At the r²SCAN+rVV10 level, Zr(NMe2)4 adsorbed on Si(100)-(2×1), with one NH2 and one H on each dimer, and every NH2 on the same side of the row (molecular adsorption, coverage 0.85 nm⁻²) shows a minimum Zr-N distance between adsorbate Zr and surface N of 2.59 Å, a shortest N-H···N hydrogen bond length, from surface H to acceptor N of 2.13 Å, a largest Δd(Zr-N) on adsorption of 0.071 Å and a largest Δd(C-N) on adsorption of 0.011 Å.
According to r2SCAN, an O atom (bonded to 2 Ga and 1 Zn at 1.84 to 1.96 Å) in amorphous indium gallium zinc oxide with an atomic ratio of In:Ga:Zn = 3:1:1 (non-defective cell, melt-quench realization 6) (remark: such values missed their lab check; a learned potential made the glass) has a ¹⁷O QCC (C_Q) of 6.00 MHz and a η$_{Q}$ of 0.35.
According to HSE06 on r²SCAN geometries, an O atom (bonded to 2 In and 2 Ga; 2.40 Å from the defect) at an O vacancy holding one H (charge +1; as H on metal; the missing O was bonded to 4 Ga; nearest metals Ga at 1.9 Å, Ga at 2.2 Å, Ga at 2.3 Å, Ga at 2.5 Å and Ga at 3.3 Å) in a-InGaO (In:Ga = 1:5) (remark: such values missed their lab check; a learned potential made the glass) has a ¹⁷O QCC (C_Q) of -3.95 MHz.
At the r2SCAN level, O_i near the SiO$_{2}$/4H-SiC interface, polar (0001) and (000-1) faces (SiO$_{2}$/4H-SiC interface 2 (C face, (000$\bar{1}$)), 4.9 Å into the 4H-SiC, bonded to 1 C and 2 Si for q = +2, to 3 Si for q = -2) (remark: one site in one model; shallow levels aren't counted) shows a most stable defect charge state at the valence-band edge of 4H-SiC of 0.00 e and a stable charge state at the CBM of 4H-SiC of -2 e.
According to rev-vdW-DF2, the band of the Mo-O stretch of O bonded to Cu and Mo (one mode per cell) at the reacting site after the step MoO2Cl2 → MoO2Cl* + Cl* on bare Cu(100) surface (simulation cell of 1.0 nm²) (remark: the product may have lower forms) has an average bond length for the stretching mode of 1.747 Å.
According to PBEsol, the band of the antisymmetric B-O stretch of OH bonded to B (one mode per cell) at the reacting site before the step B-O-H* + HfCl4 → B-O-HfCl3* + HCl (earlier: BCl3 binds at O-H and loses Cl as HCl, then H2O replaces the grafted group's Cl with OH, releasing HCl (twice)) on α-cristobalite SiO$_{2}$(101) surface with 4.9 single silanol groups per nm² (simulation cell of 1.6 nm²) has an average bond length for the stretching mode of 1.378 Å.
According to r²SCAN+rVV10//rev-vdW-DF2, NH$_{3}$ adsorbed on the MeCp-precovered Ru(0001) surface (1.9 MeCp/nm²) (A = 1.59 nm²) (remark: the same calculation in rev-vdW-DF2 missed its lab check on clean surfaces) has an E$_{ads}$ (negative if bound) of -0.92 eV.
At the HISS level, Bi substituting for Si in sinoite (disilicon dinitride oxide) (N↑ − N↓ equivalent to 1 μB at q = 0 and 0 μB at q = -1) (remark: such barriers missed their lab check, and real ones can be far lower) shows a classical barrier to hole trapping by the defect in charge state -1, from configuration-coordinate curves of 1.15 eV and a Marcus barrier for hole capture in charge state -1 of 0.64 eV.
At the r²SCAN ΔSCF on r²SCAN+rVV10 geometries level, a surface Ta atom (bonded to 5 N, and to Si of the adsorbate; 0.5 Å below the adsorbate-free surface's top heavy atom) beside reacted SiI4 (split into I2Si (on Ta) and 2 × I (on Ta)) on distorted cubic TaN(100) without adsorbates (adsorbed at an areal density of 0.65/nm²) (remark: its lab check passed, but had no case like this; the thin slab distorts; the surface is metastable, as it has a lower form; the slab is probably too thin, so it may be 0.4 eV off; other products may be lower) shows a Ta 4f7/2 BE shift from the substrate signal of -0.44 eV, a Ta 4f7/2 CLS in the initial-state approximation, relative to the substrate peak of -0.53 eV and a final-state (screening) contribution to the Ta 4f7/2 binding energy shift from the substrate line of 0.09 eV.
At the LAK on r²SCAN geometries level, the F-43m InAs host with nitrogen incorporated at 1.56% of the arsenic lattice positions (2.8×10²⁰ cm⁻³) (periodic impurity array (q = 0), undoped r2SCAN+rVV10 latt. params., w/o SOC) (remark: not checked against measurements) shows a free carriers per dopant in the host bands of 0.00.
At the rev-vdW-DF2 level, an ordered monolayer of the phosphonic acid C18H39O3P (R-PO(OH)2 → RPO3H* + ½ H2, R = octadecyl) on bare WC(0001), ending in W (1-molecule cell, 4.55 molecules/nm²) (remark: this kind of calculation missed its lab check) shows a height of the monolayer's topmost atom above that of the uncoated surface, excluding hydrogen atoms of 21.3 Å.
At the HSE06 (relaxed in HSE06) + transition-state theory with r²SCAN prefactors level, interstitial H in a non-crystalline In-Ga-Zn mixed oxide (In:Ga:Zn = 5:1:3 by moles of metal) (168-atom model no. 1) (remark: a learned potential made the glass; the activation energy is too high, to judge by measurements) shows a log10 of the diffusion pre-exponential factor D$_{0}$ in cm²/s, charge state +1, 100 to 400 °C of -1.3.